formula  case  theory  remark  log10 of the rate constant of crossing the barrier in s⁻¹ (100 °C)  log10 of the rate constant of crossing the barrier in s⁻¹ (200 °C)  log10 of the rate constant of crossing the barrier in s⁻¹ (300 °C)  log10 of the rate constant of crossing the barrier in s⁻¹ (400 °C)
Si(100)-(2×1), with one OH and one H on each dimer, and every OH on the same side of the row  reaction O-H* + O-AlCl2* → (O)2AlCl* + HCl (later ligand exchange; following O-H* + AlCl3 → O-AlCl2* + HCl; the grafted Al is bonded to one O and one OH of the surface), 1.18 nm² cell  transition-state theory on HSE06-D3(BJ)//r2SCAN+rVV10  r2SCAN+rVV10 missed its lab check on barriers; the products lie above the transition state  -0.6  2.2  4.1  5.4